| Formula | Symmetry | Method | States at the Fermi level [per eV per atom] |
|---|---|---|---|
| ScVZn4 | F-43m | DFT-r2SCAN | 0.32 |
| Li2 O6 Os1 Ti1 | R3 | DFT-r2SCAN | 0.29 |
| Cr1 Cu2 Se4 Tl2 | C2/m | DFT-r2SCAN | 0.36 |
| Cu1 Mn1 Ni4 | P2₁/m | DFT-r2SCAN | 0.70 |
| La2 Mg1 Sr1 | P4mm | DFT-r2SCAN | 1.04 |
| Pt2SnGe2 | C2/m | DFT-r2SCAN | 0.36 |
| Ge2 Na1 Pd2 | I4/mmm | DFT-r2SCAN | 0.37 |
| Ir1 Na4 O8 Pd3 | C2/m | DFT-r2SCAN | 0.071 |